Simulation summary

HSE06 hybrid DFT gives TiCaSrO4 (Cmcm) (remark: doubtful: it includes the strain energy of another functional's geometry) an enthalpy of formation of -3.19 eV atom⁻¹. DFT (PBEsol) gives NiY2O4 (I4/mmm) a highest Γ-point phonon frequency of the simulation cell of 786.8 cm^-1 and a largest atomic spin magnetic moment of 1.140 μ_B. r2SCAN+rVV10 gives MnLiNa2H6 (P-3m1) an average volume per atom of 11.1 Å^3/atom. HSE06+D3 predicts that C8H7ClO2Ru (P-1) has an average volume per atom of 12.0 Å^3/atom.